Within RPBE ΔSCF on r²SCAN+rVV10 geometries, a surface Ru atom (bonded to 6 Al and 4 Ru, and to F and Si of the adsorbate; level with the adsorbate-free surface's top heavy atom) beside intact adsorbed SiF4 on bare RuAl(110) (coverage 1.00 per nm²) (remark: its lab check passed, but had no case like this; partly dissociated, with a bond stretched by over 18%; at best metastable, as a reacted form is lower) is found to have a Ru 3d5/2 binding energy shift relative to the substrate peak of -0.11 eV.